First-principles data

1. Cd₅Se₆Zn [#146]: B3LYP theoretical largest Eg near the Fermi energy 1.997 eV, theoretical gap between the highest occupied and lowest unoccupied levels 1.997 eV
2. PbSiGe2 [Pmn21]: r2SCAN electronic density of states near the Fermi level (within about 0.2 eV) 0.090 states/eV per atom
3. WS2, neutral S-on-W antisite in a sheet, 36-atom cell: HSEsol (remark: doubtful) theoretical largest Eg near the Fermi energy 0.871 eV
4. In₄SSe₃ [#156], S_Se[0] (site 2 of 3), 32-atom cell, μi = μi(pure element): PBE+D3(BJ) formation enthalpy -0.2 eV
5. AsCa₂H [#123], Asᵢ[0], 32 atoms/cell: HSE06 (remark: doubtful: the moment doesn't fit the electron count, so bands are partly filled on this k-mesh) theoretical largest Eg near the Fermi energy 0.774 eV, theoretical gap between the highest occupied and lowest unoccupied levels 0.000 eV, net magnetic moment of the simulation cell (spin only) 0.750 μ_B, largest local magnetic moment (spin contribution) 0.166 μ_B
6. Ca₃Sr₅ [#139], La_Ca (next to 2 Ca and 10 Sr), 1-in-12 replacement: PBE electronic density of states near the Fermi level (within about 0.4 eV) 1.341 states/eV per atom
7. AsBrW [#186], nanosheet, 1 layer thick: PET-MAD-S 1.6+D3(BJ) (machine-learned potential) formation energy -0.1 eV per atom
8. quartz (silica) [#152]: HSE06@PBE theoretical electronic band gap 7.7 eV [experiment: band gap = 9.0 eV (quartz, approximate)]
9. PbPd₂Y₂ [#127], (100) slab, 11.6 Å thick layer: r2SCAN average nearest-neighbor distance 2.860 angstrom, slab thickness between the outermost nuclei 9.895 angstrom, shortest nearest-neighbor distance 2.760 angstrom
10. 1T-platinum diselenide, nanosheet, 3-layer-thick film: PBE vacuum work function 4.7 eV
11. InGaN2 [R3m], (11-20) surface, 5.0 Å film: PET-MAD-S 1.6 (machine-learned potential) E_surf 1.6 J m⁻²
12. AlCu₂IN₂ [#119]: PET-OMAD-S (machine-learned potential) incompressibility 133 GPa
13. O₄RuTi [#65], In_Ti, 1-in-4 replacement: r2SCAN lattice constant a 6.523 angstrom, cell parameter along the b axis 6.655 angstrom, unit cell dimension c 3.009 angstrom, avg. dopant–NN distance (6 neighbors) 2.126 angstrom, lattice volume change on a per-atom basis 2.915 %
14. Bh CoPt, (112̄0) slab, 6.7 Å thick layer: MACE-MPA-0 (machine-learned potential) E_surf 2.0 J m⁻²
15. cubic aluminum phosphide, (110) slab, 9.7 Å thick layer: PBEsol E_surf 1.0 J m⁻²
16. Rb2Cs2Se3S3 [Cm]: PBE V/N 36 Å3/atom
17. InGaNAs [P3m1], (11-20) surface, 7.4 Å film: revPBE electron affinity (EA) 4.2 eV
18. Pt₂Rh [#164], (0001) slab, 6.8 Å thick layer: PBEsol theoretical electronic band gap 0.0 eV
19. Ir₃Ni₂ [#12]: SevenNet-l3i5 (machine-learned potential) (remark: without LO-TO splitting) highest phonon wavenumber at q = 0 (without LO–TO splitting) 249 cm⁻¹
20. Ba₂LaO₆Ta [#148]: PBE0@PBE theoretical largest Eg near the Fermi energy 6.080 eV, theoretical gap between the highest occupied and lowest unoccupied levels 6.080 eV
21. ZnSiN2 [R-3m], (11-20) surface, 7.1 Å film: PBEsol average nearest-neighbor distance 1.904 angstrom, slab thickness between the outermost nuclei 5.779 angstrom, shortest nearest-neighbor distance 1.816 angstrom
22. CdMg₂O₄Zn [#25]: PBEsol+D3(BJ) (remark: doubtful: it includes the strain energy of another functional's geometry) formation energy -2.0 eV per atom
23. zinc tin nitride [#156], (112̄0) slab, 6.8 Å thick layer: r2SCAN (remark: doubtful: it includes the strain energy of another functional's geometry) E_surf 1.4 J m⁻²
24. Al₁₂Mo₂NbTa [#47], vanadium replacing Mo, 1-in-4 replacement: r2SCAN lattice constant a 3.788 angstrom, cell parameter along the b axis 7.654 angstrom, unit cell dimension c 8.397 angstrom, avg. dopant–NN distance (12 neighbors) 2.760 angstrom, lattice volume change on a per-atom basis -0.361 %